Computed values

Calculations on Zn3Ba2As2O2 in I4/mmm, #139 with DFT-r2SCAN yield a volumetric mass density of 6.27 g/cm^3, a signed distance to the hull of all other phases (positive above) of 6 meV per atom and an E_coh per atom of 3.68 eV atom⁻¹.

With DFT-r2SCAN, we obtain for Be16NiTa2 in R3m, #160 a volumetric mass density of 5.58 g/cm^3, a signed distance to the hull of all other phases (positive above) of -23 meV per atom, an E_coh per atom of 4.54 eV atom⁻¹ and a D(E_F) of 0.19 per eV per atom.

With DFT-r2SCAN, we obtain for Ti3Ge2 in P4/mbm, #127 a volumetric mass density of 6.00 g/cm^3, a signed distance to the hull of all other phases (positive above) of 45 meV per atom, an E_coh per atom of 5.06 eV atom⁻¹ and a D(E_F) of 0.66 per eV per atom.

Calculations on Sc2O in I41/amd, #141 with DFT-r2SCAN yield a volumetric mass density of 3.78 g/cm^3, a signed distance to the hull of all other phases (positive above) of 0 meV per atom, an E_coh per atom of 5.77 eV atom⁻¹ and a D(E_F) of 0.50 per eV per atom.

Calculations on Sn3Ca2O8 in C2/m, #12 with DFT-r2SCAN yield a volumetric mass density of 5.20 g/cm^3, a signed distance to the hull of all other phases (positive above) of 17 meV per atom and an E_coh per atom of 5.16 eV atom⁻¹.

Calculations on RhW in Pmma, #51 with DFT-r2SCAN yield a volumetric mass density of 16.29 g/cm^3, a signed distance to the hull of all other phases (positive above) of 55 meV per atom, an E_coh per atom of 6.85 eV atom⁻¹ and a D(E_F) of 0.69 per eV per atom.

Calculations on Tc2LaGe2 in I4/mmm, #139 with DFT-r2SCAN yield a volumetric mass density of 8.22 g/cm^3, a signed distance to the hull of all other phases (positive above) of 90 meV per atom, an E_coh per atom of 5.32 eV atom⁻¹ and a D(E_F) of 0.58 per eV per atom.

With DFT-r2SCAN, we obtain for RbYSe2O6 in Pnma, #62 a volumetric mass density of 4.04 g/cm^3, a signed distance to the hull of all other phases (positive above) of -35 meV per atom and an E_coh per atom of 4.63 eV atom⁻¹.

With DFT-r2SCAN, we obtain for MAX-phase GaV2C a volumetric mass density of 6.48 g/cm^3, a signed distance to the hull of all other phases (positive above) of -58 meV per atom, an E_coh per atom of 5.54 eV atom⁻¹ and a D(E_F) of 0.58 per eV per atom. In experiments on it, the density is 6.39 g/cm³ (theoretical density from lattice parameters).

Calculations on Ba2MgAsP in Cmc21 with DFT-r2SCAN yield a volumetric mass density of 4.25 g/cm^3, a signed distance to the hull of all other phases (positive above) of 8 meV per atom and an E_coh per atom of 3.64 eV atom⁻¹.

Calculations on In5TlS6 in P21/m, #11 with DFT-r2SCAN yield a volumetric mass density of 5.23 g/cm^3, a signed distance to the hull of all other phases (positive above) of -6 meV per atom and an E_coh per atom of 3.36 eV atom⁻¹.

With DFT-r2SCAN, we obtain for La4CoSn in C2/m a volumetric mass density of 6.76 g/cm^3, a signed distance to the hull of all other phases (positive above) of 41 meV per atom, an E_coh per atom of 4.32 eV atom⁻¹ and a D(E_F) of 0.71 per eV per atom.

With DFT-r2SCAN, we obtain for In2Si2O7 in C2/m a volumetric mass density of 5.01 g/cm^3, a signed distance to the hull of all other phases (positive above) of -22 meV per atom and an E_coh per atom of 5.60 eV atom⁻¹. As measured, it has a density of 5112 kg/m³, or 5.112 g/cm³.

With DFT-r2SCAN, we obtain for Cu2GaAlS4 in I-4 a volumetric mass density of 3.96 g/cm^3, a signed distance to the hull of all other phases (positive above) of 1 meV per atom and an E_coh per atom of 4.09 eV atom⁻¹.

With DFT-r2SCAN, we obtain for UBaSi2O8 in Cmcm, #63 a volumetric mass density of 5.19 g/cm^3, a signed distance to the hull of all other phases (positive above) of 6 meV per atom and an E_coh per atom of 6.52 eV atom⁻¹.

With DFT-r2SCAN, we obtain for Hf3Pd2In3 in P-62m a volumetric mass density of 11.33 g/cm^3, a signed distance to the hull of all other phases (positive above) of 15 meV per atom, an E_coh per atom of 4.82 eV atom⁻¹ and a D(E_F) of 0.58 per eV per atom.